{"compound": "cubic BN (F-43m) containing 5.3×10²¹ cm⁻³ substitutional Ge on B sites (6.25% site fraction)", "system": "neutral dopants on a regular lattice, r2SCAN cell of the dopant-free crystal, SOC off", "method": "r²SCAN", "remark": "not checked against measurements", "Fermi level position above the CBM (pristine host, same electron density, compensating jellium) [eV]": 1.132}
{"compound": "α-phase Ga2O3 (R-3c) where Ge occupies 1.56% of the Ga sites, dopant density 6.5 × 10²⁰ cm⁻³", "system": "neutral dopants on a regular lattice, r2SCAN cell of the dopant-free crystal, SOC off", "method": "r²SCAN", "remark": "not checked against measurements", "electron Fermi energy (E_F − E_c) from the unperturbed host band structure at the same carrier concentration [eV]": 0.883, "rigid-band DOS at E_F of the host at the same n-type carrier concentration [per eV per cm³]": 1.3e+21}
{"compound": "α-Ga2O3 (R-3c) with Hf on 3.12% of the Ga sites (1.3×10²¹ cm⁻³)", "system": "periodic array of neutral dopants, at the undoped r2SCAN lattice, no spin-orbit coupling", "method": "TASK on r2SCAN geometries", "remark": "not checked against measurements", "electron Fermi energy (E_F − E_c) from the unperturbed host band structure at the same carrier concentration [eV]": 1.208, "rigid-band DOS at E_F of the host at the same n-type carrier concentration [per eV per cm³]": 2e+21}
{"compound": "MgZnO2 (Pmc2₁) with 12.5% Nb substitution for Mg (2.6×10²¹ cm⁻³)", "system": "atomically ordered alloy, neutral dopants on a regular lattice, r2SCAN cell of the dopant-free crystal, SOC off", "method": "HSE06 on r2SCAN geometries", "remark": "not checked against measurements", "electron Fermi energy (E_F − E_c) from the unperturbed host band structure at the same carrier concentration [eV]": 1.589, "rigid-band DOS at E_F of the host at the same n-type carrier concentration [per eV per cm³]": 3.3e+21}
{"compound": "MgZnO2 (Pmc2₁) with 12.5% Ga substitution for Mg (2.6×10²¹ cm⁻³)", "system": "atomically ordered alloy, neutral dopants on a regular lattice, r2SCAN cell of the dopant-free crystal, SOC off", "method": "TASK on r2SCAN geometries", "remark": "not checked against measurements", "E_F − E_C [eV]": 1.479}